First-principles data

Compound; Symmetry; Case; Method; Remark; Result
La3Sb; Pm-3m, cubic; Si-for-Sb substitution (SiSb), 1 in every 8 substituted; DFT-PBEsol; -; density of states within about 0.4 eV of the Fermi level 1.129 states/eV per atom
Mg4SnSb(101) slab; P4/mmm, tetragonal; 11.8 Å thick film; DFT (LDA); doubtful; density of states within about 0.2 eV of the Fermi level 0.503 states/eV per atom
Nb6Ru7; R-3m; (10-11) surface, 4.4 Å film; r²SCAN+SOC; doubtful: it includes the strain energy of another functional's geometry; surface energy 2.65 J/m2
cubic Mg3N2; -; F-for-N substitution (FN) (site 1 of 2), 1 in every 16 substituted; DFT-r2SCAN; -; "lattice constant a 9.990 Å; mean distance from the doped site to its 6 nearest neighbours 2.465 Å; change in volume per atom 1.752 %"
K2ScRuO6; Fm-3m, cubic; neutral Sc-on-K antisite (ScK), cell size N_atoms = 40; r²SCAN+rVV10; -; density of states within about 0.4 eV of the Fermi level 0.452 states/eV per atom
TaNi3; -; (0001) film, about 13 Å thick; BEEF-vdW; -; density of states within about 0.2 eV of the Fermi level 0.433 states/eV per atom
LaZn3Al(100) slab; I4mm, tetragonal; 4.3 Å thick film; DFT-r2SCAN; -; density of states within about 0.2 eV of the Fermi level 0.876 states/eV per atom
PVS4; C2/m; sheet, 1 layer; r²SCAN+D3(BJ); doubtful: so small a gap may close between the k-points; computed band gap 0.05 eV
LaCuIn; P31m, trigonal; Pb-for-In substitution (PbIn), 1 in every 9 substituted; DFT-PBEsol; -; substitution energy 0.14 eV
FeCo3Ga2(110) slab; P4/mmm, tetragonal; 4.0 Å thick film; PBEsol+SOC; -; surface energy 1.99 J/m2
K2LiBO3; P1, triclinic; P-for-O substitution (PO) (site 3 of 3), 1 in every 18 substituted; r²SCAN+rVV10; doubtful: it includes the strain energy of another functional's geometry; substitution energy 6.08 eV
TaWMo2S8; Pm, monoclinic; -; r²SCAN+D3(BJ); -; density of states within about 0.4 eV of the Fermi level 0.225 states/eV per atom